| Compound | Symmetry | Case | Functional | Remark | Result | observed |
|---|---|---|---|---|---|---|
| zinc-blende InSb | F-43m | - | DFT (PBE) | - | ρ_calc 5.444 g/cm3; average nearest-neighbor distance 2.862 Å; unit-cell parameter a 6.609 Å; ⟨d_NN⟩ (In site, 4-fold coordination) 2.862 Å | density = 5770 kg/m³ (cubic -43m), a = 6.479 Å (sphalerite, 298 K) |
| In3AlO6 | Cm | - | hybrid DFT (HSE06) | - | theoretical E_gap 3.3 eV | - |
| gamma-CuI | - | ε_biax = -1.5% in the (111) plane | DFT (PBEsol) | - | m_e* 0.14 m₀ | unstrained CuI (F-43m): electron mass = 0.33 m_e (weighted average over directions) |
| SnIn5 | R32, no. 155 | ε_biax = -1% in the (0001) plane | PBE+SOC | doubtful | energy difference ΔE with respect to the unstrained lattice 0.411 meV atom⁻¹ | - |
| MnCoS | P42/mmc | - | DFT (PBEsol) | - | magnetic moment per atom 1.5 μ_B/atom | - |
| MgCdSSe | P3m1, no. 156 | - | DFT (PBE) | - | mean atomic volume 26 Å³ per atom | - |
| NiPdFe2 | P3m1, no. 156 | - | EAM (force field) | - | lowest zone-center optical phonon frequency (negative if imaginary) 64.53 1/cm | - |
| Ga2AlP3 | Cmc21 | +0.8% biaxial strain in the (100) plane | DFT (PBEsol) | - | hole effective mass (harmonic mean over directions) 0.302 m₀; energy difference ΔE with respect to the unstrained lattice 1.351 meV atom⁻¹; average of the two in-plane principal stresses (tension taken as positive) 1.430 GPa | - |